DFT results

compound	space group	theory	result
Sb₄P₃O₁₆Se	Cm	vdW-DF-cx	density 4.53 g/cm³; energy above competing phases 87 meV/atom
NaPr3Te4	Pm-3m	r2SCAN+rVV10	density 6.12 g/cm³; energy above competing phases -1 meV/atom; states at Fermi level 0.27 per eV per atom
Ti₃Re₂In	P4/mmm	DFT (r2SCAN)	density 10.70 g/cm³; energy above competing phases -10 meV/atom; cohesive energy 5.70 eV/atom; states at Fermi level 0.55 per eV per atom
LiPa₃O₈	Pm3̄m	DFT (r2SCAN)	density 9.13 g/cm³; energy above competing phases -30 meV/atom; cohesive energy 7.32 eV/atom
MgZr₂N	R3̄m	DFT (r2SCAN)	density 5.08 g/cm³; energy above competing phases 62 meV/atom; cohesive energy 5.44 eV/atom; states at Fermi level 0.67 per eV per atom
Sc₂AgS	Cmcm	DFT (r2SCAN)	density 4.94 g/cm³; energy above competing phases 45 meV/atom; cohesive energy 4.61 eV/atom; states at Fermi level 0.51 per eV per atom
Ta2GaN	P63/mmc	DFT (r2SCAN)	density 13.60 g/cm³; energy above competing phases 131 meV/atom; cohesive energy 6.56 eV/atom; states at Fermi level 0.29 per eV per atom
Ag₂ZnSiTe₄	I4̄2m	r2SCAN+rVV10	density 5.77 g/cm³; energy above competing phases 33 meV/atom; cohesive energy 3.00 eV/atom